r²SCAN gives intermetallic FeCo5In4 (space group P4/mmm) a mean Bader charge on iron atoms of 0.31 e, a mean Bader charge on cobalt atoms of -0.28 e and a mean Bader charge on indium atoms of 0.28 e.
r²SCAN gives intermetallic SrPd4Al6 (space group P-6m2) a mean Bader charge on strontium atoms of 1.36 e, a mean Bader charge on palladium atoms of -2.58 e and a mean Bader charge on aluminum atoms of 1.49 e.
r²SCAN predicts that titanium molybdenum germanide (TiMo2Ge6) (space group C222) has a mean Bader charge on titanium atoms of 1.29 e, a mean Bader charge on molybdenum atoms of 0.40 e and a mean Bader charge on germanium atoms of -0.35 e.
r²SCAN predicts that Y4RhAl3 (space group Pmm2) has a mean Bader charge on yttrium atoms of 1.47 e, a mean Bader charge on rhodium atoms of -2.59 e and a mean Bader charge on aluminum atoms of -1.10 e.
r2SCAN+rVV10 gives Cs2Cd2Te2S (space group C2/m) a mean Bader charge on cesium atoms of 0.78 e, a mean Bader charge on cadmium atoms of 0.67 e, a mean Bader charge on tellurium atoms of -0.87 e and a mean Bader charge on sulfur atoms of -1.17 e.
r2SCAN+rVV10 predicts that Rb2SnSeS2 (space group C2/m) has a mean Bader charge on rubidium atoms of 0.83 e, a mean Bader charge on tin atoms of 1.46 e, a mean Bader charge on selenium atoms of -0.99 e and a mean Bader charge on sulfur atoms of -1.06 e.
r²SCAN gives nickel tin germanide (Ni5SnGe) (space group P4/mmm) a mean Bader charge on nickel atoms of -0.12 e, a mean Bader charge on tin atoms of 0.55 e and a mean Bader charge on germanium atoms of 0.07 e.
r²SCAN gives intermetallic IrPtZn6 (space group Pmm2) a mean Bader charge on iridium atoms of -1.15 e, a mean Bader charge on platinum atoms of -1.11 e and a mean Bader charge on zinc atoms of 0.38 e.
r2SCAN+rVV10 predicts that cadmium thorium iodide (CdThI6) (space group P-31m) has a mean Bader charge on cadmium atoms of 0.85 e, a mean Bader charge on thorium atoms of 2.22 e and a mean Bader charge on iodine atoms of -0.51 e.
r²SCAN predicts that Ni8P2S (space group C2/m) has a mean Bader charge on nickel atoms of 0.19 e, a mean Bader charge on phosphorus atoms of -0.38 e and a mean Bader charge on sulfur atoms of -0.73 e.
r2SCAN+rVV10 gives BSeCl (space group C2/m) a mean Bader charge on boron atoms of 1.32 e, a mean Bader charge on selenium atoms of -0.60 e and a mean Bader charge on chlorine atoms of -0.73 e.
r²SCAN predicts that intermetallic CaLaIr (space group Pnma) has a mean Bader charge on calcium atoms of 1.29 e, a mean Bader charge on lanthanum atoms of 1.09 e and a mean Bader charge on iridium atoms of -2.38 e.